When TiZrMnSe4 [Cm, No. 8] is calculated with r2SCAN meta-GGA, the ΔEf is -1.32 eV per atom.
We ran r2SCAN meta-GGA on AlCoLa3 [C2/m, No. 12] and found that its average volume per atom is 27.6 Å3/atom.
When Zn3NiLa3 [Imm2, No. 44] is calculated with r2SCAN meta-GGA, the average volume per atom is 24.4 Å3/atom.
When Ir3Co [I4/mmm, No. 139] is calculated with r2SCAN meta-GGA, the absorption cross section per particle volume (C_abs/V) for a small sphere immersed in water, 400 to 700 nm is 6.8 μm²/μm³ and the absorption cross section per particle volume (C_abs/V) for a small sphere immersed in water, 700 to 1350 nm is 2.4 μm²/μm³.